Calculated properties

Within MACE-MPA-0+D3(BJ) (machine-learned potential), a sheet of ScI3 in R-3 (1 layer) is found to have a formation energy of -1.54 eV/atom.
monoclinic TaNbMoWSe8 in Pm was studied in MS2 (remark: doubtful: it includes the strain energy of another functional's geometry), where its formation energy equals -0.72 eV/atom.
trigonal Ca6Cu2Au in P-31m was studied in GGA-PBEsol, where its formation energy equals -0.15 eV/atom.
Within r2SCAN+D3(BJ), orthorhombic ZnP2 in Pna2_1 is found to have a formation energy of -0.31 eV/atom. When ZnP2 (phase not stated) is measured, the formation enthalpy is -24.3 kcal/mol (298 K).